DFT results

Hf2GaC (R-3m) by PET-MAD-S 1.6 (machine-learned potential) => elastic constant C44 73.17 GPa, Poisson's ratio (Hill average) 0.218, longitudinal speed of sound in a polycrystal 4.844 km/s, transverse speed of sound in a polycrystal 2.910 km/s, elastic Debye temperature 378.7 K
Ag₄PtAu (P3̄m1, no. 164), 4 + 4 superlattice by LDA => density of states within about 0.4 eV of the Fermi level 0.324 states/eV per atom
GdYRu₂Pd₂ (Imm2, no. 44), 1 + 1 superlattice by PBEsol => volume 17.7 Å³ per atom
LiScS₂ (P3m1, no. 156) by r2SCAN => electron effective mass 0.72 electron masses
CoNiPdInSb (Pmc2₁, no. 26), 2 + 2 superlattice by PBEsol (remark: doubtful) => magnetic moment 0.07 μB per atom
MgMnMo₂O₈ (P1̄, no. 2), 2 + 2 superlattice by SCAN+rVV10 (remark: not the ground state; doubtful: it includes the strain energy of another functional's geometry) => formation energy -2.42 eV per atom
TiNi2Si2 (I4/mmm) by r2SCAN => lattice constant a 3.596 Å, lattice constant c 9.861 Å, density 5.768 g/cm³, mean distance to the nearest neighbour 2.348 Å, mean distance from Si to its 5 nearest neighbours 2.243 Å
RbBaP (F4̄3m, no. 216) by PET-OMat-S (machine-learned potential) => bulk modulus 24 GPa
Sc₄InGaS₂ (P3̄m1, no. 164), 2 + 2 superlattice by HSE06 => computed band gap 0.00 eV
Na4SiGeO6 (Cm), 1 + 1 superlattice by SOGGA => hole mass (harmonic mean over directions) 3.656 m_e, shear modulus (Hill average) 31.14 GPa, Young's modulus (Hill average) 79.79 GPa, highest zone-centre vibration of the computed cell 990.2 cm⁻¹, Poisson's ratio (Hill average) 0.281, longitudinal speed of sound in a polycrystal 5.851 km/s
Y₃AsTe₂ (P3̄m1, no. 164) by PBEsol => volume 26.7 Å³ per atom
Ta5Nb5Mn2 (Pmmm), 1 + 1 superlattice by MS-PBEl => density of states within about 0.4 eV of the Fermi level 0.993 states/eV per atom